Sr2AgAs (Fm-3m) / BEEF-vdW / G_VRH: 22.42 GPa / VRH Young's modulus: 55.06 GPa / C11: 80.01 GPa / C12: 10.58 GPa / C44: 16.61 GPa
orthorhombic Cd2Hg2S3Se (Amm2, #38) / PBEsol / G_VRH: 15.85 GPa / VRH Young's modulus: 43.58 GPa / ν (Hill average): 0.375 / speed of sound (longitudinal, polycrystalline): 3.510 km s⁻¹ / transverse sound velocity v_t of the polycrystalline aggregate: 1.570 km s⁻¹ / Debye temperature from elastic wave velocities: 178.3 K